Calculated properties

KNaHfS3 (C2/m) by r²SCAN shifted to the HSE06 gap → onset of direct absorption at 1 per μm 3.52 eV, calculated onset above band gap 0.34 eV, onset of direct absorption at 10 per μm 3.65 eV, direct absorption at 589 nm 0.00 per μm, efficiency of an ideal solar cell 0.5 μm thick by direct absorption 1.1 %
RbBeH3 (P2_1/c, monoclinic) by r2SCAN → distance to the next valence band 0.57 eV
AgAuTeSe3 (P21/m) by r²SCAN+rVV10 → plasma frequency 0.40 eV, rms Fermi velocity 2.53 ×10⁵ m/s, resistivity times mean free path 827 ×10⁻¹⁶ Ω m², lowest plasma frequency 0.34 eV, highest plasma frequency 0.44 eV, resistivity times mean free path along best axis 686 ×10⁻¹⁶ Ω m²
InRuF6 (R-3) by r2SCAN → shear modulus 25.1 GPa, Young's modulus 60.5 GPa, Poisson ratio 0.21, density 5.10 g/cm³, hydrostatic bulk modulus 30.7 GPa, universal anisotropy index 4.3
Ti5MnFe4 (P4/mmm, tetragonal) by r2SCAN → field gradient Vzz (Mn) 1.96 ×10²¹ V/m², field gradient's asymmetry (Mn) 0.00, quadrupole coupling size (Mn) 15.6 MHz, highest NQR line (Mn) 4.69 MHz
Na4YNp3Se8 (R-3m, rhombohedral), 237Np Mössbauer spectrum by r²SCAN+rVV10 → isomer shift against NpAl2 (Np) 23 mm/s
Rb3As5O9 (P31m, trigonal) by r2SCAN → energy above hull 7 meV/atom, cohesive energy 4.00 eV/atom, density 3.63 g/cm³
AgZnGa (C2/m, monoclinic) by r2SCAN → colour CIELAB (L*) 89, colour CIELAB (a*) 0.00, colour CIELAB (b*) 2, colour CIELAB (C*) 2
zinc carbodiimide (I-42d, tetragonal) by r²SCAN+SOC → valence spin splitting 2 meV, conduction spin splitting 0.00 meV
ThBiSb (P4/nmm, tetragonal) by r²SCAN+rVV10 → states at the Fermi level per eV per atom of its element (Th 6d) 0.17, states at the Fermi level per eV per atom of its element (Th 5f) 0.16, states at the Fermi level per eV per atom of its element (Bi 6s) 0.033, states at the Fermi level per eV per atom of its element (Bi 6p) 0.34, states at the Fermi level per eV per atom of its element (Sb 5s) 0.004, states at the Fermi level per eV per atom of its element (Sb 5p) 0.22
BaCoIrO6 (P312, trigonal) by HSE06 → calculated band gap 1.16 eV
TiNbMnRu (P4mm, tetragonal) by r2SCAN → absorption of a small sphere in water (400 to 700 nm) 7.0 μm²/μm³, absorption of a small sphere in water (700 to 1350 nm) 2.8 μm²/μm³